{"formula": "CaZn2F6", "sg": "P-31m", "xc": "DFT-r2SCAN", "mean on site force constant (Ca) [N/m]": 138, "mean on site force constant (Zn) [N/m]": 187, "mean on site force constant (F) [N/m]": 101}
{"formula": "C₁₂H₁₄CuN₄O₅", "sg": "C2, No. 5", "xc": "r²SCAN+rVV10", "mean on site force constant (Cu) [N/m]": 211, "mean on site force constant (C) [N/m]": 823, "mean on site force constant (O) [N/m]": 449, "mean on site force constant (N) [N/m]": 751, "mean on site force constant (H) [N/m]": 245}
{"formula": "NiAs-type CrSe", "sg": "P6₃/mmc, No. 194", "xc": "DFT-r2SCAN", "mean on site force constant (Cr) [N/m]": 80, "mean on site force constant (Se) [N/m]": 87}
{"formula": "ordered In₀.₂Al₀.₈Sb", "sg": "Imm2, No. 44", "xc": "r²SCAN+rVV10", "mean on site force constant (In) [N/m]": 122, "mean on site force constant (Al) [N/m]": 131, "mean on site force constant (Sb) [N/m]": 144}